Simulation summary

Crystal & Symmetry & Theory & Mean Al-site bond distance (CN = 10) [Å] \\
\hline
Al4Mg3Pt2 & C2/m & r2SCAN & 2.838 \\